Compound & Symmetry & System & experimental value & Functional & Remark & Result \\
\hline
Pd₂Te₃ & R-3m, #166 & - & - & GGA-PBEsol & - & density of states within about 0.2 eV of the Fermi level 0.387 states/eV per atom \\
Sr2AuCu & P21/m & - & - & HSEsol+SOC & - & density of states within about 0.2 eV of the Fermi level 0.476 states/eV per atom \\
YSc₂N & R-3m, #166 & (11-20) facet, 9.7 Å film & - & GGA-PBEsol & - & density of states within about 0.2 eV of the Fermi level 1.022 states/eV per atom \\
CoPt₂Cu & R3m, #160 & (11-20) facet, 8.0 Å film & - & AM05 & - & density of states within about 0.2 eV of the Fermi level 1.130 states/eV per atom; largest spin moment on one atom 2.010 μB \\
BaIrGe & P4/nmm, #129 & (100) facet, 8.4 Å film & - & LDA & doubtful & density of states within about 0.2 eV of the Fermi level 0.427 states/eV per atom \\
ZrTaRu & - & (110) film, about 11 Å thick, with Co for the outermost Ru & - & LDA & - & density of states within about 0.2 eV of the Fermi level 0.954 states/eV per atom; largest spin moment on one atom 0.002 μB \\
cadmium(II) oxide (CdO) & Fm-3m, #225 & - & - & PBEsol+SOC & - & density of states within about 0.2 eV of the Fermi level 0.247 states/eV per atom; mean Fermi velocity 2.265 10⁵ m/s \\
USbSe & P4/nmm, #129 & - & ordered moment = 1.5 μB (ZrSiS type, for U) & PBEsol+SOC & - & density of states within about 0.2 eV of the Fermi level 1.491 states/eV per atom; largest spin moment on one atom 1.950 μB; largest orbital moment on one atom, in size 2.590 μB \\
YNi₂SiP & I4mm, #107 & (100) facet, 5.8 Å film & - & r²SCAN & - & density of states within about 0.2 eV of the Fermi level 0.532 states/eV per atom \\
ScHfTe₄ & P2/m, #10 & - & - & LDA & - & density of states within about 0.2 eV of the Fermi level 0.368 states/eV per atom \\
In₃Se & R-3m, #166 & - & - & r²SCAN & - & density of states within about 0.2 eV of the Fermi level 0.361 states/eV per atom; mean Fermi velocity 8.935 10⁵ m/s \\
SnAsSe3 & P63mc & sheet, 1 layer & - & rev-vdW-DF2 & - & density of states within about 0.2 eV of the Fermi level 0.534 states/eV per atom \\
Ta₃W₄ & I4/mmm, #139 & (101) facet, 9.5 Å film & - & GGA-PBEsol & - & density of states within about 0.2 eV of the Fermi level 0.940 states/eV per atom \\
TiAu₂Al & P4/mmm, #123 & (110) facet, 6.5 Å film & - & MS0 & doubtful & density of states within about 0.2 eV of the Fermi level 0.656 states/eV per atom; spin polarisation near the Fermi level 35.83 % \\
Y₄Ru₂Ag & - & (0001) film, about 8 Å thick (on the ordered crystal's own axes) & - & TASK & - & density of states within about 0.2 eV of the Fermi level 0.499 states/eV per atom \\
Sc₃Se₂S₂ & C2/m, #12 & (001) facet, 19.1 Å film & - & GGA-PBEsol & - & density of states within about 0.2 eV of the Fermi level 0.293 states/eV per atom \\